Computed values

the aqueous cleavage of the Si-N bond of Si(NH2)(OH)2-N(SiH3)2 (a cluster model of silicon nitride) by HF, 3 further explicit waters, etchant at 1 mol/L, an alternative to the lowest path found, associative path by r2SCAN-D4/SMD//B3LYP-D4 (remark: this method missed its lab check; ωB97M-V's Si-N barriers are far below those from measured etch rates) => Gibbs energy barrier at 25 °C (largest rise from the reactants or any minimum reached first) 65.2 kJ/mol
amorphous 4:2:3 indium-gallium-zinc oxide, Zn atom (bonded to 4 O; 2.30 Å from the defect) at interstitial H (charge +1; as a hydroxyl; nearest metals Zn at 2.3 Å, Zn at 2.4 Å, In at 2.7 Å, In at 2.8 Å and Ga at 2.9 Å) by HSE06 on r2SCAN geometries (remark: such values missed their lab check; a learned potential made the glass; the structure isn't a minimum in HSE06; includes a lasting rearrangement of the glass) => quadrupole coupling C_Q of ⁶⁷Zn 12.4 MHz
splitting of adsorbed cyclo[CH(SiI3)CHCHCHCH] into surface-bound Cp and SiI3 fragments on the PtSi(011) slab terminated by silicon (cell edges b < a < c) by harmonic transition-state theory on optB88-vdW//rev-vdW-DF2 (remark: the same calculation in rev-vdW-DF2 missed its lab check on barriers) => log10 of the forward rate constant in s⁻¹ (200 °C) 0.9, log10 of the forward rate constant in s⁻¹ (300 °C) 3.2, log10 of the forward rate constant in s⁻¹ (400 °C) 4.9, log10 of the reaction probability per collision from the gas (300 °C) 0.0
amorphous Al2O3 with 7.2×10¹⁴ OH/cm², reaction W(CO)6 → W(CO)5* + CO at a full inhibitor layer of (dimethylamino)trimethylsilane (bound by SiMe3(NMe2) + H* → SiC3H9* + C2H7N; 2.7 per nm²), 1.11 nm² cell, gas at 10 Pa by transition-state theory on rev-vdW-DF2//r2SCAN+rVV10 (remark: not checked against measurements; one patch of a glass that a learned potential made; the slab has a lower form; with estimated vibrations) => log10 of the net rate per site in s⁻¹, ignoring competing reactions (150 °C) -32.7, log10 of the net rate per site in s⁻¹, ignoring competing reactions (250 °C) -26.6, log10 of the net rate per site in s⁻¹, ignoring competing reactions (350 °C) -22.4
Si2N2O in Cmc21, vacancy of O, charge +1, spin 1/2, about Cs symmetry, nucleus: N with 3 Si at 1.69 to 1.75 Å, 1.69 Å from the atom with the most spin, mean of 2 alike, the higher in isotropic coupling's size of 2 such by HSE (remark: this charge is never the stable one) => isotropic ¹⁴N hyperfine coupling a 13.0 MHz, axial ¹⁴N hyperfine coupling b (A∥ = a + 2b) 2.80 MHz, quadrupole coupling eQVzz/h of ¹⁴N -1.96 MHz, field-gradient asymmetry η 0.42, net spin on the atom (in its Voronoi cell) 0.054 electrons, net s spin on the atom (in its PAW sphere) 0.005 electrons
low-density a-InGaZnO4 (ρ = 5.53 g/cm³), In atom (bonded to 6 O at 2.03 to 2.42 Å), defect-free, quenched sample 4 by r²SCAN (remark: such values missed their lab check, which had only other elements; a learned potential made the glass) => quadrupole coupling C_Q of ¹¹⁵In -193 MHz, field-gradient asymmetry η 0.74
4H-SiC(0001) slab whose top-layer Si atoms are each capped with a single H, etch step (*C)3SiH + CH3(g) → (*C)3Si• + CH4(g) (CH3• taking H), 0.98 nm² cell by HSE06-D3(BJ)//r2SCAN+rVV10 with a ωB97M-V cluster correction (remark: r2SCAN+rVV10 missed its lab check on barriers; on the hexagonally stacked one of this polytype's two terraces; semilocal DFT tends to lower or remove radicals' barriers) => activation barrier (from the adsorbed state) 0.29 eV, transition-state energy (relative to the separated reactants) 0.18 eV, reverse barrier (from the adsorbed products) 0.91 eV, overall barrier (largest rise from any state to a later one, desorption included) 0.29 eV
gas-phase reaction C6H5NH2 + SiH(OSiH3)3 → H2 + Si(OSiH3)3(NHC6H5), second reactant: a molecular model of a hydride; surface modeled: silica by ωB97X-D3(BJ) => reaction entropy at 298 K and 1 bar -60.5 J/(mol K), zero-point contribution to the reaction enthalpy -20.4 kJ/mol
zinc telluride (ZnTe), Ti_Zn, in the growth that favours it most, with chemical potentials relative to the elements of -0.75 eV for Ti and -0.08 eV for Zn by r2SCAN+rVV10 with HSE06 band edges (remark: the defect may not keep this charge in a larger cell; not checked against measurements) => formation energy with Fermi level at valence band top (charge -2) 6.49 eV
gas-phase dissociation Ge(OH)(dmap) → Ge(dmap) + OH, dmap: 1-dimethylamino-2-propoxo by ωB97M-V//ωB97X-D3(BJ) (remark: not checked against measurements) => bond dissociation energy at 0 K 4.42 eV
La in place of Hf at the 180° domain wall on (010) in polar orthorhombic (Pca21) Hf0.5Zr0.5O2, with the tetragonal pattern kept and the polar layers in register, cations ordered in planes that alternate along c, at +1% biaxial strain across the polar axis, charge -1, defect at (0, 0, 0) of the non-polar parent's cell, one defect per 53 Å² of wall by r2SCAN+rVV10 (remark: not checked against measurements; uncorrected for its images' field, which can attract the wall) => binding energy to the wall (positive if they attract) 0.165 eV, size of its energy difference between the two domains 0.000 eV
gas-phase reaction SiH2I2 → SiHI + HI by transition-state theory on CCSD(T)//ωB97M-V (remark: not checked against measurements; the saddle lies below the separated products) => log10 of the high-pressure rate constant in s⁻¹ (200 °C) -12.3, log10 of the high-pressure rate constant in s⁻¹ (300 °C) -7.7, log10 of the high-pressure rate constant in s⁻¹ (400 °C) -4.4
the gas-phase reaction Al(N(CH3)2)2(CH3) → Al(N(CH3)2)(CH3N)(CH3) + CH3 by rev-vdW-DF2//PBE0-D3(BJ) (remark: not checked against measurements) => reaction enthalpy at 298 K 353.5 kJ/mol
CHCC(O)CHC(ads) → CCHCO(ads) + CHC(ads) on Ir(211) by harmonic transition-state theory on rev-vdW-DF2 (remark: this method missed its lab check on barriers) => log10 of the forward rate constant in s⁻¹ (200 °C) 3.0, log10 of the forward rate constant in s⁻¹ (300 °C) 4.8, log10 of the forward rate constant in s⁻¹ (400 °C) 6.1, log10 of the backward rate constant in s⁻¹ (300 °C, per site at unit coverages) -2.7
thermal atomic layer deposition of IrSi on the silicon-terminated IrSi(011) surface (lattice parameters b < a < c) from Ir(CH2CHCH2)3 followed by SiHCl3 and then H2, doses: 10 Pa for 2 s then 100 Pa for 10 s then 100 Pa for 10 s, with 5 s purges by a mean-field microkinetic model on rev-vdW-DF2 (worse than guessing on published processes) (remark: this model missed its lab check; growth from the precursor alone may be false; the model has no sink for the precursor's carbon, so any that stays limits growth; unlimited, CVD-like growth from an endless supply of gas, with solid C favoured) => net Ir growth per cycle (200 °C) 0.17 atoms/nm², net Si growth per cycle (200 °C) 0.18 atoms/nm²
α-cristobalite SiO2(101) with 4.9 F per nm², etch step (*O)SiF3 + FNO(g) → *ONO + SiF4(g) (FNO breaking the last Si-O back bond; once the site has reacted with 2 HF), 1.63 nm² cell by RPBE//r2SCAN+rVV10 (remark: not checked against measurements) => adsorption energy before reaction (negative if bound) -0.04 eV, reaction energy (from the separated reactants to the separated products) -0.30 eV, reaction energy (from the separated reactants to the separated products, at the best site found) -0.32 eV, reaction energy (from the separated reactants to the adsorbed products, before desorption) 0.04 eV, desorption energy of the gaseous product -0.34 eV
reaction N(CH3)2* + NH3* → HN(CH3)2* + NH2* on N-terminated ε-TaN(10-11) by r2SCAN+rVV10//rev-vdW-DF2 (remark: not checked against measurements) => reaction energy (each species adsorbed separately) -0.37 eV
the first transition state in the aqueous cleavage of the Ti-N bond of Ti(OH)3-NHTi(OH)3 (a cluster model of the oxidised surface of a nitride of Ti) by HF with H3O⁺, 3 further explicit waters, etchant at 1 mol/L, its parts already together, a path on which the metal first binds the new group; at this point: Ti-F forms by ωB97M-V/SMD//B3LYP-D4 => Ti-N Wiberg bond order (bond to the leaving group) 0.58, intrinsic atomic orbital charge on the central Ti 1.53 e, intrinsic atomic orbital charge on the leaving N -0.91 e, Ti-F Wiberg bond order (forming bond) 0.06
SiCl4 on AlN(0001) where each top Al atom carries either NH2 (three in four) or NH3 (one in four), coverage 1.00 per nm², intact by r2SCAN+rVV10 (remark: the slab has an unscreened polarization field; at best metastable, as a reacted form is lower in r2SCAN+rVV10) => shortest nonbonded distance from adsorbate Cl to surface H 2.86 Å, largest change in Si-Cl bond length on adsorption 0.005 Å
romarchite (SnO), Ti_Sn by DD-RSH-CAM (remark: this charge state isn't settled) => distance from the Ti atom to its nearest neighbour, O (charge +1) 1.94 Å, displacement of the Ti atom from the lattice site (charge +1) 0.52 Å
gas-phase reaction SiCl3N(CH3)2 → SiCl3N(CH2)(CH3) + H by r2SCAN+rVV10//PBE0-D3(BJ) (remark: not checked against measurements) => reaction enthalpy at 298 K 371.8 kJ/mol
one Pt atom on free-standing monolayer 1T-PtSe2 with one Pt vacancy, where it lands from above, in a periodic sheet of 47 atoms by r2SCAN+rVV10 => highest filled level relative to the vacuum (on the atom's side) -5.21 eV, lowest empty level relative to the vacuum (on the atom's side) -4.67 eV
gaseous Be(OMe)2 by PBE0-D3(BJ) => Be-O distance (centre to ligand) 1.405 Å, intrinsic atomic orbital charge on the central Be 1.67 e, Bader charge on the central Be 1.73 e
rutile (TiO2), Al_Ti, charge +1, spin 1, about Cs symmetry, nucleus: Al with 6 O at 1.87 to 1.95 Å, part of the defect, 1.95 Å from the atom with the most spin by PBEsol on HSE06 geometries => net spin on the atom (in its Voronoi cell) -0.009 electrons
one Ta atom on a substrate-free GaS single layer with an isolated S vacancy in the uppermost S plane, where it lands from above, in a periodic sheet of 63 atoms by r2SCAN+rVV10 => highest filled level relative to the vacuum (on the atom's side) -5.43 eV, lowest empty level relative to the vacuum (on the atom's side) -4.07 eV
SiO2 layer on Si0.5Ge0.5(001) strained to match silicon in-plane, Si dangling bond (backed by two Si and one Ge, a centre of the Pb family) near the interface, 0.9 Å into the Si0.5Ge0.5 from interface 1, total charge +1, reaction: Si-H + H in a bond of the channel → bare Si + H2 by HISS + transition-state theory with a kT/h prefactor (remark: one path at one site in one model; the same calculation in HSE06 missed its lab check) => log10 of the zero-point-corrected forward rate per second (at 125 °C) -6.4, log10 of the zero-point-corrected forward rate per second (at 400 °C) 1.7, log10 of the zero-point-corrected reverse rate per second (at 125 °C) 2.5, log10 of the zero-point-corrected reverse rate per second (at 400 °C) 7.0
Sr-doped polar orthorhombic HfO2 (Pca2₁) with Sr on 6.25% of cation sites and charge-compensating vacancies on 3.12% of O sites, stress-free, one quasi-random Hf30Sr2O62 cell, single domain, axis 1 the long one and 3 along the polarization as counted from fluorite by r²SCAN (remark: not checked against measurements) => piezoelectric constant e33 -1.26 C/m², piezoelectric constant e31 -1.58 C/m², piezoelectric constant e32 -1.65 C/m², piezoelectric constant e15 -0.39 C/m², piezoelectric constant e24 0.44 C/m²
gas-phase dissociative electron attachment e⁻ + SiMe3(vinyl) → SiMe3 + C2H3⁻ by CCSD(T)//ωB97X-D3(BJ) (remark: not checked against measurements) => thermochemical threshold energy at 0 K 3.63 eV
hexagonal rhodium boride (Rh5B4) in No. 194 by rev-vdW-DF2 (remark: has imaginary modes) => highest phonon frequency, without LO-TO splitting 641 cm-1, zero-point energy 0.056 eV/atom, vibrational entropy at 298 K per mole of formula units 212.5 J/(mol K)
isolated Cs atom on substrate-free 1H-WS2 single layer with two side-by-side through-thickness S divacancies, where it lands by r2SCAN+rVV10 => Bader charge of Cs 0.88 e, Hirshfeld moment of Cs 0.00 μB, net spin moment 1 μB, shortest Cs-S distance 3.64 Å, shortest Cs-W distance 4.03 Å
amorphous Ga2O3, O atom (neighbours Ga at 1.83 Å (which has 3 O), Ga at 1.88 Å (5 O), Ga at 1.98 Å (5 O); 2.91 Å from the defect) at an O vacancy (charge +1; the missing O was bonded to 3 Ga; nearest metals Ga at 1.9 Å, Ga at 2.3 Å, Ga at 2.5 Å, Ga at 2.7 Å and Ga at 2.9 Å) by HSE06 on r2SCAN geometries (remark: not checked against measurements; a learned potential made the glass; the structure isn't a minimum in HSE06; this form is never the stable one in HSE06) => isotropic ¹⁷O hyperfine coupling -39.4 MHz, principal ¹⁷O hyperfine value (smallest in size) -26.5 MHz, principal ¹⁷O hyperfine value (middle in size) -26.8 MHz, principal ¹⁷O hyperfine value (largest in size) -64.9 MHz
perovskite SrTiO3 with 1 Hf for Ti in 4 formula units, (111) film at -2% biaxial strain, space group P1, pseudocubic axes a ≤ b ≤ c, single domain at 0 K and fixed strain by r2SCAN+rVV10 with PBEsol's Born charges and ε∞ (remark: this method missed its lab check; for one orientation of the dopants; the cell is polar, so this may be a frozen ferroelectric's response; omits the quantum motion that keeps real SrTiO3 non-polar) => mean static permittivity 190, static permittivity normal to the film 256, static permittivity along a 263, static permittivity along b 243, static permittivity along c 65.2